compound; space group; system; method; remark; result
initially clean Cu(111) after adsorption of 6.1 Br atoms per nm²; -; removal of one surface atom as CuBr2(g), 0.66 nm² surface cell; RPBE//r2SCAN+rVV10; "not checked against measurements; an upper bound"; energy of removal at the most favourable site found, using surface ligands where any are needed 2.90 eV
polar orthorhombic (Pca21) Hf₀.₇₅Zr₀.₂₅O₂ with Sc on 6.25% of the cation sites and compensating vacancies on 1.56% of the O sites; -; stress-free, Hf₂₃Zr₇Sc₂O₆₃ SQS supercell, one configuration; r2SCAN meta-GGA; not checked against measurements; mean optical dielectric constant 4.74
freestanding (201)-oriented antipolar Pbca ZrO₂ thin film with a thickness of 5 cation layers; -; indices defined for lattice constants 10.1, 5.3, 5.1 Å, nothing adsorbed; r2SCAN+rVV10; "not checked against measurements; it may have no barrier to the lower form; only metastable"; "surface stress component parallel to the 5.26 Å lattice vector (positive = tensile) -0.66 N/m; in-plane surface stress normal to the 5.26 Å lattice vector (positive = tensile) 5.39 N/m; magnitude of the surface shear stress along the 5.26 Å cell edge 0.20 N/m"
beta-Si₃N₄; -; B replacing Si; HSE06 hybrid DFT; "the host's gap may be too narrow; not checked against measurements"; "(0/-1) thermodynamic transition level above the valence band edge 0.80 eV; (0/-1) thermodynamic transition level below the conduction band edge 4.96 eV"
gas-phase dipolar dissociation e⁻ + Zn(NiPr₂) → Zn⁺ + NiPr₂⁻ + e⁻; -; -; PBE0-D3(BJ)//ωB97X-D3(BJ); not checked against measurements; thermochemical threshold Eth(0 K) 9.13 eV
amorphous indium zinc oxide with an atomic In:Zn ratio of 1:3; -; "O atom (bonded to 1 In and 3 Zn; 3.20 Å from the defect) at interstitial H (charge -1; as H on metal; nearest metals Zn at 1.6 Å, Zn at 1.8 Å, In at 2.2 Å, Zn at 2.6 Å and Zn at 3.4 Å)"; LAK on r2SCAN geometries; "such values missed their lab check; a learned potential made the glass; usually not the lowest form at this charge; includes a lasting rearrangement of the glass; the sign means little, as η is near 1"; nuclear quadrupole coupling constant C_Q of ¹⁷O 1.87 MHz
gas-phase reaction e + YCl₂Br → YCl₂ + Br⁺ + 2e; -; -; r2SCAN-D4//ωB97X-D3(BJ); not checked against measurements; thermochemical threshold Eth(0 K) 16.51 eV
SiO₂/Si₀.₇₅Ge₀.₂₅(001) stack with the Si₀.₇₅Ge₀.₂₅ coherently strained to silicon; -; mean line of the regular Si atoms inside the Si0.75Ge0.25 in a stack; r2SCAN ΔSCF on HSE06 geometries; "one small model of the interface; the alloy is an ordered stand-in"; silicon 2p core-electron binding energy (ref. Si₀.₇₅Ge₀.₂₅ VBM, single-line experimental calibration) 99.53 eV
C14 ReBe₂; -; -; r2SCAN + spin-orbit coupling + Boltzmann transport; the same calculation in r2SCAN missed its lab check; "electrical resistivity due to phonon scattering at 295 K, current along a 18.9 uOhm cm; phonon-limited electrical resistivity along c at 295 K 13.4 uOhm cm; phonon-limited electrical resistivity at 295 K, averaged over directions 16.6 uOhm cm"
0.5 ML O(3-fold hollow)/Mo(110)-(2×1); -; "C atom (bonded to 3 H and Si; one of 3 alike) of intact adsorbed SiMe3Cl, surface concentration Γ = 0.89 nm⁻²"; r2SCAN ΔSCF on r2SCAN+rVV10 geometries; "not checked against measurements; at best metastable, as a reacted form is lower"; initial-state part of the C 1s shift (relative to C bonded to 3 H and Si in gaseous SiMe3Cl, after adding the adsorbate-free surface's work function) 1.08 eV
amorphous oxide with a metal composition of In:Ga:Zn = 2:1:1; -; O atom (bonded to 2 In and 2 Ga at 1.99 to 2.21 Å), defect-free, melt-quenched sample 4; r2SCAN with semicore states; "such values missed their lab check; a learned potential made the glass"; nuclear quadrupole coupling constant C_Q of ¹⁷O -1.38 MHz
fcc Cu(111) / ≈10 Å melt-quenched a-W₂B / fcc Cu(111); -; lowest-energy configuration among 3 small samples, ordered bottom → top, parallel close-packed directions, leads aligned to each other; DFT (PBEsol); "the same calculation in r2SCAN missed its lab check; a learned potential made the glass; the film has reacted with the leads"; "rigid-separation work at the weakest cleavage plane 3.24 J m⁻²; relaxed work of separation at the weakest rigid cut 3.20 J m⁻²; rigid-cut work of separation, lower Cu/W₂B 4.06 J m⁻²; unrelaxed separation work between the W₂B and the overlying Cu 3.88 J m⁻²"
amorphous SiO₂ surface bearing 4.1 OH groups per nm²; -; "reaction O-[C3H9Si]* + InMe3 → O-InMe2* + [C3H9Si]Me (InMe3 = trimethylindium) at a full inhibitor layer of (dimethylamino)trimethylsilane (bound by SiMe3(NMe2) + H* → SiC3H9* + C2H7N; 2.8 per nm²), less one molecule per cell,, 1.45 nm² surface unit cell, gas-phase pressure of 10 Pa"; transition-state theory on rev-vdW-DF2//r2SCAN+rVV10; "not checked against measurements; one patch of a glass that a learned potential made; the slab has a lower form; with estimated vibrations"; log10 k_fwd (k_fwd in s⁻¹, adsorbed reactant) at 250 °C -8.7
lone Ir ad-atom directly on IrO₂(110), with no layer in between; -; without surface reaction; RPBE; "the same calculation in r2SCAN+rVV10 missed its lab check; may include a change of the surface itself; the thin slab distorts"; binding energy relative to the free atom (positive = bound) 3.45 eV
O vacancy near where Al₂O₃ meets the (0001) face of 4H-SiC; -; 3.4 Å inside the a-Al₂O₃ layer, measured from interface 1 with the Si-face (0001) of 4H-SiC, site bonded to 3 Al atoms; HSE06 hybrid DFT; "one site in one model; includes a wider rearrangement of the stack; not converged with the cell's size; a lower structure may be missing; this method missed its lab check"; effective correlation energy U_eff at charge state +1 -2.11 eV
amorphous HfO₂ film on amorphous InGaZnO₄; -; "In atom (bonded to 5 O at 2.06 to 2.24 Å; 2.6 Å from the defect's centre; 4.1 Å into the amorphous InGaZnO4 from the interface) at an O vacancy (charge +2; 6.5 Å into the amorphous InGaZnO4 from the interface) in a stack"; HSE06 ΔSCF; "atoms' shifts narrowly missed their lab check; one small model of the interface"; In 3d binding energy shift with respect to the same atom without the defect 0.80 eV
Σ93 (825)[11-2] symmetric tilt grain boundary in fcc Ir; -; -; DFT (PBEsol); the same calculation in r2SCAN missed its lab check; GBE (grain boundary energy) 2.023 J m⁻²
gas-phase dissociative ionization e⁻ + Hacac → CH3C(CH)OH + CH3CO⁺ + 2 e⁻; -; parent molecule: acetylacetone (enol); CCSD(T)//ωB97X-D3(BJ); -; thermochemical threshold Eth(0 K) 11.61 eV
sinoite (Si₂N₂O); -; O vacancy, total spin moment of 0 μB in the 0 charge state and 1 μB in the -1 charge state; r2SCAN meta-GGA; -; "mass-weighted atomic displacement between the relaxed 0 and -1 charge states 1.40 amu^½ Å; largest single-atom relaxation between charge states 0 and -1 0.17 angstrom"
the product complex of the gas-phase ligand exchange TiBr4 + Al(CH3)3 → Ti(CH3)Br3 + Al(CH3)2Br; -; singlet; ωB97X-D3(BJ); -; "Ti–Br separation for the bond that undergoes scission in the reaction 2.61 angstrom; titanium-bromine bond order from Mayer analysis for the bond that the reaction breaks 0.63; Al–C separation for the bond that undergoes scission in the reaction 4.95 angstrom; aluminum-carbon bond order from Mayer analysis for the bond that the reaction breaks 0.00; r(Ti–C) for the bond made in the reaction 2.04 angstrom; Ti-C MBO (bond formed on reaction) 1.23"
interstitial H at the coincidence interface of Al3Sc(111) with N-terminated TiN(111); -; most stable site, one solute atom per 0.87 nm², matched at 1:4 surface cells, rotated by 0°, TiN strained by -3.4% and -3.4%; r2SCAN meta-GGA; an idealized interface, with no sites tried inside the TiN; "shortest H-Al distance from the solute 1.83 angstrom; shortest H-Sc distance from the solute 1.84 angstrom; shortest H-N distance from the solute 2.42 angstrom; net Bader charge of the H solute -0.99 e; Voronoi atomic volume of segregated H 9.3 Å³"
Ni at the (10-12)[1-210] symmetric tilt grain boundary in hcp Ru; -; one solute atom per 0.69 nm²; RPBE; only its sign in r2SCAN was checked against measurements; Rice-Wang change in work of separation per solute atom, solute left in its as-cleaved position (negative if embrittling) 0.03 eV
hexagonal GaN; -; Pt interstitial, total spin moment of 0 μB in the +4 charge state and 1 μB in the +3 charge state; r2SCAN meta-GGA; "one charge is never the lowest (negative U); one charge would lose its carrier to a band"; "mass-weighted atomic displacement between the relaxed +4 and +3 charge states 2.55 amu^½ Å; largest single-atom relaxation between charge states +4 and +3 0.22 angstrom"
zinc-blende GaSb; F-43m; P on Ga's site, neutral, 1e20 defects/cm³; HSE06 (partly with r2SCAN force constants) + T-matrix and Boltzmann transport; "the same calculation in r2SCAN missed its lab check; rough, as its electronic state depends on the k-points; the force constants are rough"; "κL reduction at 300 K 69 %; additional thermal resistivity at 300 K 55 m K/kW"